DFT results

| crystal | symmetry | system | functional | remark | isotropic hyperfine interaction with the ²⁹Si nucleus [MHz] | anisotropic ²⁹Si hyperfine constant b (A∥ = a + 2b) [MHz] |
|---|---|---|---|---|---|---|
| 4H-SiC | P63mc | Zn on Si's site, 4H polytype, charge 0, spin 1, on the hexagonal site of Si, about Cs symmetry, nucleus: Si with 4 C at 1.87 to 1.90 Å, 1.87 Å from the atom with the most spin | PBEsol on HSE06 geometries | the isotropic part lacks core polarization | 6.25 | -0.56 |
| Si | - | H_i-O_i, charge 0, spin 1/2, about Cs symmetry, nucleus: Si with 4 Si at 2.34 to 2.36 Å, 5.67 Å from the atom with the most spin | HSE | this charge is never the stable one; probably depends on the cell's size; the isotropic part lacks core polarization | -23.4 | -0.46 |
| quartz (SiO2) | P3221 | Mg_Si-H_i, charge 0, spin 1/2, about C1 symmetry, nucleus: Si with 4 O at 1.61 to 1.62 Å, 3.81 Å from the atom with the most spin | r²SCAN on HSE06 geometries | the isotropic part lacks core polarization | 20.4 | -0.91 |
| β-Si3N4 | - | O_N-P_Si, charge +1, spin 1/2, on the N site with 3 Si at a mean 1.73 Å, about Cs symmetry, nucleus: Si with 4 N at 1.71 to 1.79 Å, 2.76 Å from the atom with the most spin, mean of 2 alike | DD-PBE0 on HSE06 geometries | this charge is never the stable one; the isotropic part lacks core polarization | -5.10 | -1.33 |
| sinoite (Si2N2O) | - | C_N, charge 0, spin 1/2, about C1 symmetry, nucleus: Si with 1 O at 1.63 Å, 2 N at 1.72 to 1.73 Å and 1 C at 1.80 Å, 1.8 Å from the atom with the most spin, mean of 2 alike | PBEsol on HSE06 geometries | the isotropic part lacks core polarization | 31.1 | -1.03 |